Calculations on a sheet of WMoS4 (space group Pm) (2 layers) with PBE+D3(BJ) yield a mean distance to the nearest neighbour of 2.403 Å, a height between the outermost atoms of 9.190 Å and a mean spacing of the layers of 6.047 Å.
With PW91, we obtain for a sheet of PtPI (space group P3m1) (1 layer) a calculated band gap of 0.63 eV.
With r2SCAN meta-GGA, we obtain for ordered Ta$_{0.5}$Nb$_{0.5}$Si$_{2}$ (space group No. 3) a density of states within about 0.4 eV of the Fermi level of 0.280 states/eV per atom.
With WC, we obtain for TiVCN (space group No. 123) a density of states within about 0.2 eV of the Fermi level of 0.524 states/eV per atom and a mean Fermi velocity of 4.786 10⁵ m/s.
Calculations on the (010) face of Sn$_{2}$SiGe$_{3}$ (space group No. 8) (H-terminated 8.5 Å slab) with PET-OMat-S (machine-learned potential) yield a surface energy relative to the bulk and H2 molecules of 0.262 J/m².
With DFT (PBEsol), we obtain for an Al dopant on a Si site (AlSi) (12-fold site) in TiSi$_{2}$ (space group No. 15) (on 1 of 20 sublattice sites) a substitution energy of 0.23 eV.
With DFT (PBEsol), we obtain for the (001) face of CoAl$_{5}$ (space group No. 10) (13.0 Å thick film) a surface energy of 1.11 J/m².
Calculations on the (100) face of ordered Hf$_{0.5}$Ti$_{0.5}$Si (space group No. 31) (3.7 Å thick film) with r2SCAN meta-GGA yield a work function of 4.18 eV.
With r2SCAN meta-GGA, we obtain for HfOs (space group No. 221) a density of states within about 0.2 eV of the Fermi level of 0.126 states/eV per atom.
Calculations on a neutral Sb vacancy (site 2 of 3) in GeBiSb3Te7 (space group P3m1) (36-atom cell) with vdW-DF-cx (remark: doubtful) yield a net spin moment of the cell of 0.002 μB and a largest spin moment on one atom of 0.000 μB.
With revTPSS, we obtain for a Te dopant on a S site (TeS) (4-fold site) in CuCrS$_{2}$ (space group No. 160) (on 1 of 14 sublattice sites) a net spin moment of the cell of 21 μB and a largest spin moment on one atom of 2.892 μB.
With DFT (PBEsol), we obtain for MoSi$_{5}$C$_{6}$ (space group No. 8) a density of states within about 0.4 eV of the Fermi level of 0.273 states/eV per atom.
Calculations on the (11-20) face of CdSnTe$_{3}$ (space group No. 160) (8.9 Å thick film) with DFT (PBE) yield a surface energy of -0.01 J/m².
Calculations on the (100) face of ordered Si$_{1.5}$Ge$_{0.5}$C (space group No. 44) (9.7 Å thick film) with DFT (PBE) yield a mean distance to the nearest neighbour of 1.963 Å, a distance between the film's outermost nuclei of 9.561 Å and a shortest distance between two atoms of 1.805 Å.
With HSE06@PBE, we obtain for the (110) surface of HfSiO4 (space group I41/amd) (7.0 Å film) an ionization potential of 9.14 eV.
Calculations on a sheet of tetragonal BiOI (space group P4/nmm) (1 layer) with HSEsol yield a calculated band gap of 2.23 eV. As measured, bulk BiOI (P4/nmm) has a band gap of 1.8 eV.
Calculations on the (11-20) face of HfZrCN (space group No. 160) (6.5 Å thick film) with DFT (PBEsol) yield a work function of 3.41 eV.
With DFT (PBE), we obtain for a Zn dopant on a Ga site (ZnGa) (next to 3 P and 1 Sb) in Ga$_{5}$P$_{2}$As$_{2}$Sb (space group No. 8) (on 1 of 15 sublattice sites) a lattice constant a of 6.987 Å, a lattice constant b of 4.037 Å, a lattice constant c of 16.87 Å, a mean distance from the doped site to its 4 nearest neighbours of 2.490 Å and a change in volume per atom of -0.802 %.
With r2SCAN meta-GGA, we obtain for ordered PtGe$_{0.5}$Si$_{0.5}$ (space group No. 51) an energy of formation of -0.48 eV per atom.
Calculations on a neutral Si vacancy (site 6 of 7) in Ge5Si7 (space group Cm) (36-atom cell) with DFT (PBEsol) yield a calculated gap between filled and empty levels of 0.000 eV.
With DFT (PBEsol), we obtain for a neutral H interstitial in Al2SiO5 (space group Cmcm) (48-atom cell) a largest shift of a host atom of 0.328 Å.
Calculations on a (110) surface slab of SnO$_{2}$ (thickness ≈ 7 Å, Zr substituted for the outermost Sn) with DFT (PBE) yield an ionization potential of 5.89 eV.
Calculations on the (101) face of Bi$_{2}$O$_{2}$S (space group No. 139) (7.3 Å thick film) with r2SCAN+D3(BJ) yield an electron affinity of 2.65 eV.
Calculations on NbPtSSe$_{3}$ (space group No. 156) with r2SCAN meta-GGA yield a density of states within about 0.4 eV of the Fermi level of 0.388 states/eV per atom.